First-principles data

MVS run on KNa2Au3SbP (R3m, #160), (0001) plane strained biaxially by -0.8% finished: theoretical minimum direct band gap = 0.761 eV
hybrid DFT (HSE06) run on TlPN2 (Fd-3m, #227) finished: theoretical minimum direct band gap = 1.996 eV
DFT (r2SCAN) run on Rb2ThAu2Te4 (C2/m, #12), lattice fixed to that of K2ThAu2Te4 finished: theoretical minimum direct band gap = 0.920 eV
r2SCAN+D3(BJ) run on LuH2Cl (R-3m, #166) finished: theoretical minimum direct band gap = 2.131 eV
TPSS run on BaPb2V6O18 (C2), +3% shear strain between [001] and [010] finished: theoretical minimum direct band gap = 2.845 eV
HSEsol run on MgAgCl3 (P-31m), +2.4% biaxial strain in the (11-20) plane finished: theoretical minimum direct band gap = 4.467 eV
hybrid DFT (HSE06) run on ordered CdPbS0.5Te1.5 (P3m1, #156), lattice fixed to that of Cd2Hg2STe3 finished: theoretical minimum direct band gap = 1.589 eV
evGW0@r2SCAN run on Pb2Hg4Se3S3 (P1), +3% biaxial strain in the (001) plane finished: theoretical minimum direct band gap = 2.181 eV
GW (G0W0@r2SCAN) run on Be3Cd2Zn2Se7 (R3m, #160) finished: theoretical minimum direct band gap = 2.382 eV
rev-vdW-DF2 run on bromine(V) fluoride (BrF5) (Cmc2_1, #36), under 4.5 GPa pressure finished: theoretical minimum direct band gap = 3.606 eV
TASK run on ordered In0.6Al0.4P0.6As0.4 (Imm2, #44), (001) plane strained biaxially by +2% finished: theoretical minimum direct band gap = 1.815 eV
hybrid DFT (HSE06) run on AlB3N4 (P-4m2, #115), under 12 GPa pressure finished: theoretical minimum direct band gap = 4.935 eV